Q: What does r2SCAN-L give for CaMg6La (space group P-6m2)?
A: The mean atomic volume is 26.6 Å³/atom.